{"formula": "the transition state of the gas-phase ligand exchange Ni(dmap)2 + Si2H6 → NiH(dmap) + CH3N(CH3)CH2CH(CH3)OSiH2SiH3", "case": "triplet path, step 1 of 2; dmap: 1-dimethylamino-2-propoxide", "xc": "ωB97X-D3(BJ)", "distance between the Ni and O atoms whose bond is broken in the reaction [Å]": 1.94, "nickel-oxygen bond order from Mayer analysis for the bond that the reaction breaks": 0.85, "distance between the Si and H atoms whose bond is broken in the reaction [Å]": 1.51, "silicon-hydrogen bond order from Mayer analysis for the bond that the reaction breaks": 0.79, "r(Ni–H) for the bond made in the reaction [Å]": 1.98, "bond order (Mayer) of the Ni–H bond formed on going from reactants to products": 0.17}